Crystal  System  Functional  Remark  Shortest Hf–O bond length [Å]  Longest Hf–O bond length [Å]  d(Hf–O_ads) [Å]
bare monoclinic HfO2(-111)  surface Hf atom (bonded to 6 O, and to O of the adsorbate; 1.3 Å below the adsorbate-free surface's top heavy atom; one of 2 alike) beside reacted acetylacetone (enol) (split into C5H7O2 (on Hf) and H (on O)), coverage 0.76 per nm²  r2SCAN+rVV10  other products may be lower  2.07  2.24  2.09